First-principles data

crystal & symmetry & functional & remark & net spin moment [μ_B/atom] \\
\hline
Nb$_{36}$Ga$_{17}$GeC$_{18}$ & P-6m2, #187 & r2SCAN & - & 0.0 \\
Tc$_2$Al & I4/mmm, #139 & r2SCAN & - & 0.0 \\
Ca$_{16}$CrSi$_7$O$_{32}$ & P1, #1 & r2SCAN & the magnetic order is undecided & 0.0 \\
Ca3Al3N5 & P-1 & r2SCAN+rVV10 & - & 0.0 \\
Ca3In2O6 & Pmc21 & HSE06 & - & 0.0 \\
Sr$_7$YbCu$_{16}$Si$_8$Se$_{32}$ & C2, #5 & r2SCAN & - & 0.0 \\
YSc$_2$Si$_4$ & Immm, #71 & r2SCAN & - & 0.0 \\
CuAu & Imma & r2SCAN & - & 0.0 \\
Ba2NbF8 & Cm & r2SCAN & - & 0.0 \\
Ag2SnTe3 & Imm2 & r2SCAN+rVV10 & - & 0.0 \\
CrZr$_8$Si$_7$O$_{32}$ & I-4, #82 & PBE0 & the magnetic order is undecided & 0.0 \\
Na$_{24}$Er$_7$LuBr$_{48}$ & P-1, #2 & r2SCAN+rVV10 & 4f moments left out & 0.0 \\
LiGaPo$_2$ & I-42d, #122 & r2SCAN & - & 0.0 \\
ordered Hf$_{0.875}$Zr$_{0.125}$O$_2$ & P1, #1 & r2SCAN0 & - & 0.0 \\
Ta$_2$Mn$_3$Ir & R-3m, #166 & r2SCAN & - & 0.0 \\
ordered Hf$_{0.5}$Ti$_{0.5}$N & P4/mmm, #123 & r2SCAN+rVV10 & - & 0.0 \\
La2Ni15Cu2 & R-3m & r2SCAN & - & 0.4 \\
CaSnTeO6 & P312 & r2SCAN+rVV10 & - & 0.0 \\
Sc$_3$Ir & Pnma, #62 & r2SCAN & - & 0.0 \\
V$_3$Mo$_{13}$ & Amm2, #38 & r2SCAN & - & 0.0 \\
MoCo$_{23}$Rh$_{24}$As$_{24}$ & Pm, #6 & r2SCAN & the magnetic order is undecided & 0.3 \\
Ag$_3$In$_3$Al & R-3, #148 & r2SCAN & - & 0.0 \\
La$_5$Te$_4$I & R-3m, #166 & r2SCAN & - & 0.0 \\
Pd$_3$Al & Pm-3m, #221 & r2SCAN & - & 0.0 \\
LiRu$_2$O$_6$ & P4$_2$/mnm, #136 & r2SCAN & - & 0.0 \\
Ca$_2$AlGe$_2$ & Immm, #71 & r2SCAN & - & 0.0 \\
Cu$_4$Al$_7$SiO$_{16}$ & P2/m, #10 & r2SCAN+U & the magnetic order is undecided & 0.1 \\
Fe$_5$GeB$_2$ & I4/mcm, #140 & r2SCAN & - & 1.5 \\
Pt$_3$Ge & C2/m, #12 & r2SCAN & - & 0.0 \\
Ag$_2$CdSnS$_4$ & Pm, #6 & r2SCAN+rVV10 & - & 0.0 \\
Rb$_{16}$Hg$_7$ZnF$_{32}$ & Pmmm, #47 & r2SCAN0 & - & 0.0 \\
In$_3$Se$_4$ & R-3m, #166 & PBEsol & - & 0.0 \\